Calculations on Ag incorporated on the Cu sublattice in tetragonal CuO₂Sr (site fraction 1/8) with r²SCAN yield a lattice constant a of 3.949 Å, a lattice constant c of 3.431 Å, a mean distance from the doped site to its 4 nearest neighbours of 2.099 Å and a change in volume per atom of 1.682 %.
With r²SCAN, we obtain for Ru substituting for Ir in MgTaIrZn in F-43m (1 in 8) a lattice constant a of 6.285 Å, a mean distance from the doped site to its 8 nearest neighbours of 2.721 Å and a change in volume per atom of -0.022 %.
Calculations on TiSiC2 in R3m with r²SCAN yield a lattice constant a of 3.185 Å, a lattice constant c of 31.99 Å, a density of 3.545 g/cm³, a mean distance to the nearest neighbour of 1.936 Å and a shortest distance between two atoms of 1.882 Å.
Calculations on Ga incorporated on the B sublattice (site 1 of 2) in YAB (Al₃B₄O₁₂Y) in R32 (site fraction 1/8) with HSE yield a lattice constant a of 9.405 Å, a lattice constant c of 7.213 Å, a mean distance from the doped site to its 3 nearest neighbours of 1.760 Å and a change in volume per atom of 2.604 %.
With r²SCAN, we obtain for Ti substituting for Cr in CrSbSe3 in Pnma (1 in 8) a lattice constant a of 9.360 Å, a lattice constant b of 3.826 Å, a lattice constant c of 13.67 Å, a mean distance from the doped site to its 6 nearest neighbours of 2.625 Å and a change in volume per atom of 0.918 %.
Calculations on P substituting for O (4-fold site) in post-perovskite MgGeO3 in Cmcm (1 in 18) with HSE yield a lattice constant a of 2.816 Å, a lattice constant b of 9.771 Å, a lattice constant c of 7.299 Å, a mean distance from the doped site to its 4 nearest neighbours of 2.341 Å and a change in volume per atom of 10.20 %.
With r²SCAN, we obtain for Au₅TiZn₄ in P4/mmm (remark: doubtful: the k-mesh, or the interpolation on it, may be too coarse) a lattice constant a of 3.084 Å and a lattice constant c of 16.75 Å.
Calculations on Ag₂AlGaO₄ in I-4 with r²SCAN yield a lattice constant a of 5.043 Å and a lattice constant c of 8.233 Å.
Calculations on Al₃Co in P4₂/mnm with r²SCAN yield a lattice constant a of 6.216 Å and a lattice constant c of 6.192 Å.
Calculations on Ca8PtIn2 in C2/m with r²SCAN yield a lattice constant a of 18.71 Å, a lattice constant b of 5.427 Å, a lattice constant c of 7.212 Å, a density of 3.567 g/cm³, a mean distance to the nearest neighbour of 3.091 Å and a β of the conventional cell of 108.6 °.
With r²SCAN, we obtain for Al₄As₄GaSb in C2 a lattice constant a of 5.775 Å, a lattice constant b of 28.82 Å, a lattice constant c of 4.084 Å, a density of 4.138 g/cm³, a mean distance to the nearest neighbour of 2.485 Å and a mean distance from Ga to its 4 nearest neighbours of 2.539 Å.
Calculations on I incorporated on the Te sublattice in CdCu₂Se₂SnTe₂ in Fmm2 (site fraction 1/8) with r²SCAN yield a lattice constant a of 8.559 Å, a lattice constant b of 8.567 Å, a lattice constant c of 12.07 Å, a mean distance from the doped site to its 4 nearest neighbours of 2.875 Å and a change in volume per atom of 1.141 %.